DFT results

Task: estimate the PBEsol result for In₆PSb₄As [C2].
Answer: GH 22.77 GPa, modulus of elasticity (Hill average) 58.91 GPa, highest phonon frequency at q = 0 for the cell used in the calculation 292.5 cm-1, In₆PAs₅–In₆PSb₅ mixing energy (C222 endmembers as reference) 2.597 meV per atom, Poisson's ratio (Voigt–Reuss–Hill average) 0.294 and calculated Vickers hardness (empirical relation) 3.438 GPa

Task: estimate the SevenNet-0 (machine-learned potential) result for YRhPdZn [F-43m].
Answer: GH 4.92 GPa, modulus of elasticity (Hill average) 14.55 GPa, single-crystal elastic constant C11 117.9 GPa, single-crystal elastic constant C12 113.9 GPa, single-crystal elastic constant C44 8.89 GPa and Poisson's ratio (Voigt–Reuss–Hill average) 0.479

Task: estimate the SevenNet-0 (machine-learned potential) result for Tl2PbICl3 [Cm].
Answer: GH 2.67 GPa, modulus of elasticity (Hill average) 7.40 GPa, highest phonon frequency at q = 0 for the cell used in the calculation 178.9 cm-1, Poisson's ratio (Voigt–Reuss–Hill average) 0.386, longitudinal wave velocity of the polycrystalline aggregate 1.688 km s⁻¹ and transverse sound velocity vt of the polycrystalline aggregate 0.727 km s⁻¹

Q: What does SevenNet-l3i5 (machine-learned potential) give for Cd₂Hg₂Se₃Te [P3m1]?
A: The GH is 11.59 GPa, the modulus of elasticity (Hill average) is 31.67 GPa, the single-crystal elastic constant C11 is 54.88 GPa, the single-crystal elastic constant C12 is 34.78 GPa, the single-crystal elastic constant C13 is 27.81 GPa and the single-crystal elastic constant C33 is 64.62 GPa.

Task: estimate the MACE-MPA-0 (machine-learned potential) result for TiSi₂Se₆ [P3̄1m].
Answer: GH 28.29 GPa, modulus of elasticity (Hill average) 75.18 GPa, single-crystal elastic constant C11 111.9 GPa, single-crystal elastic constant C12 55.82 GPa, single-crystal elastic constant C13 55.24 GPa and single-crystal elastic constant C33 102.0 GPa

Q: What does MACE-MPA-0 (machine-learned potential) give for OsAgO₄ [I4̄] (remark: doubtful: it relaxed to a cell whose proportions differ from the given one's by over 8%)?
A: The GH is 3.85 GPa, the modulus of elasticity (Hill average) is 10.42 GPa, the single-crystal elastic constant C11 is 22.14 GPa, the single-crystal elastic constant C12 is 9.99 GPa, the single-crystal elastic constant C13 is 9.40 GPa and the single-crystal elastic constant C33 is 11.42 GPa.

Q: What does PET-OMat-S+D3(BJ) (machine-learned potential) give for PbCdBr₂I₂ [C2/m]?
A: The GH is 6.91 GPa, the modulus of elasticity (Hill average) is 17.91 GPa and the Poisson's ratio (Voigt–Reuss–Hill average) is 0.296.

Q: What does rVV10 give for TlCl2Br [Cm]?
A: The GH is 6.50 GPa, the modulus of elasticity (Hill average) is 16.95 GPa and the Poisson's ratio (Voigt–Reuss–Hill average) is 0.304.

Q: What does MACE-MPA-0 (machine-learned potential) give for NbNi₄ [I4/m]?
A: The GH is 84.20 GPa, the modulus of elasticity (Hill average) is 222.5 GPa, the single-crystal elastic constant C11 is 291.0 GPa, the single-crystal elastic constant C12 is 153.7 GPa, the single-crystal elastic constant C13 is 172.1 GPa and the single-crystal elastic constant C33 is 293.6 GPa.

Task: estimate the PET-OMAD-S (machine-learned potential) result for MgTiRhIn [F4̄3m].
Answer: GH 31.92 GPa, modulus of elasticity (Hill average) 88.26 GPa, single-crystal elastic constant C11 144.9 GPa, single-crystal elastic constant C12 115.5 GPa, single-crystal elastic constant C44 53.28 GPa and Poisson's ratio (Voigt–Reuss–Hill average) 0.383

Q: What does SevenNet-0 (machine-learned potential) give for CsRbSe [F4̄3m]?
A: The GH is 4.89 GPa, the modulus of elasticity (Hill average) is 13.04 GPa, the single-crystal elastic constant C11 is 21.87 GPa, the single-crystal elastic constant C12 is 8.57 GPa, the single-crystal elastic constant C44 is 3.97 GPa and the Poisson's ratio (Voigt–Reuss–Hill average) is 0.333.

Q: What does MACE-MPA-0 (machine-learned potential) give for K₂NaBi [F4̄3m]?
A: The GH is 7.42 GPa, the modulus of elasticity (Hill average) is 19.30 GPa, the single-crystal elastic constant C11 is 21.47 GPa, the single-crystal elastic constant C12 is 13.47 GPa, the single-crystal elastic constant C44 is 11.21 GPa and the Poisson's ratio (Voigt–Reuss–Hill average) is 0.301.

Task: estimate the rVV10 result for H₂AlCl₅ [P1].
Answer: GH 5.25 GPa, modulus of elasticity (Hill average) 13.06 GPa and Poisson's ratio (Voigt–Reuss–Hill average) 0.243

Task: estimate the MACE-MPA-0 (machine-learned potential) result for YGaAl2 [P4/mmm].
Answer: GH 53.17 GPa, modulus of elasticity (Hill average) 126.5 GPa, single-crystal elastic constant C11 129.9 GPa, single-crystal elastic constant C12 43.30 GPa, single-crystal elastic constant C13 36.30 GPa and single-crystal elastic constant C33 121.0 GPa

Task: estimate the PET-OMAD-S (machine-learned potential) result for Mo2RhPt [P4/mmm].
Answer: GH 157.3 GPa, modulus of elasticity (Hill average) 395.6 GPa, single-crystal elastic constant C11 406.2 GPa, single-crystal elastic constant C12 232.1 GPa, single-crystal elastic constant C13 177.8 GPa and single-crystal elastic constant C33 463.9 GPa

Q: What does SevenNet-0 (machine-learned potential) give for KLaTi2O6 [C2/m]?
A: The GH is 34.61 GPa, the modulus of elasticity (Hill average) is 92.23 GPa, the Poisson's ratio (Voigt–Reuss–Hill average) is 0.333, the longitudinal wave velocity of the polycrystalline aggregate is 6.226 km s⁻¹, the transverse sound velocity vt of the polycrystalline aggregate is 3.119 km s⁻¹ and the Debye temperature from elastic constants is 403.0 K.